DFT results

[PBE] NaLuO2 (0 0 1) surface (space group No. 141), slab thickness = 10.1 Å (remark: doubtful): geometric slab thickness excluding atomic radii = 8.121 Å, shortest interatomic distance = 2.080 Å
[PBEsol] monoclinic NaOH (0 1 0) surface (space group No. 11), slab thickness = 5.1 Å: geometric slab thickness excluding atomic radii = 4.598 Å, shortest interatomic distance = 0.974 Å
[PBE] Rb5H4Cl (0 0 1) surface (space group No. 139), slab thickness = 6.2 Å: geometric slab thickness excluding atomic radii = 3.663 Å, shortest interatomic distance = 2.832 Å
[PBE] α-quartz SiO2 (0001) surface (space group No. 154), slab thickness = 14.7 Å: geometric slab thickness excluding atomic radii = 14.00 Å, shortest interatomic distance = 1.533 Å